Calculated properties

wurtzite aluminium nitride, H<sub>i</sub>-Hf<sub>Al</sub> complex, charge +1, spin 1/2, about Cs symmetry, nucleus: N with 3 Al at 1.90 to 1.92 Å and 1 Hf at 2.06 Å, 2.19 Å from the atom with the most spin by HSE06 (remark: this charge is never the stable one) => isotropic ¹⁴N hfcc 6.67 MHz, dipolar hyperfine coupling T of ¹⁴N (A∥ = A<sub>iso</sub> + 2T) 3.05 MHz, C<sub>Q</sub>(¹⁴N) -0.79 MHz, electric field gradient asymmetry parameter 0.09, Voronoi spin population of the atom 0.052 electrons, local s-channel spin population (PAW-sphere projection) 0.003 electrons